ordered HfS0.5Se1.5, two-dimensional structure by DFT (LDA) => electron affinity 5.24 eV
cubic perovskite strontium metasilicate, Cr_{Si} defect, 1 in 8 by DFT-PBEsol => net spin moment of the cell 2 μB, largest spin moment on one atom 1.703 μB
tetragonal Hf2IrRhAs2 (P-4m2) by DFT (r2SCAN) => calculated band gap 0.29 eV
orthorhombic MgCdZnTe3 (100) (Imm2), 8.9 Å film by hybrid DFT (HSE06) => calculated smallest direct gap 2.575 eV
orthorhombic SrZnGa2 (001) (Cmcm), 6.7 Å film by DFT (r2SCAN) => mean distance to the nearest neighbour 2.812 Å, distance between the film's outermost nuclei 5.171 Å, shortest distance between two atoms 2.668 Å
triclinic In7GeN6As2 (P1), close pair by HSE03 => density of states within about 0.4 eV of the Fermi level 0.062 states/eV per atom
triclinic Ba2LaRuO6 (P-1), Y_{Ba} defect, 1 in 6 by DFT (r2SCAN) (remark: not the ground state) => net spin moment of the cell 8 μB
SrAu6Ga4 (P-6m2), neutral Au vacancy (4-fold site), 33-atom cell, from the pure elements by DFT (LDA) (remark: doubtful: it includes the strain energy of another functional's geometry) => defect formation energy 1.33 eV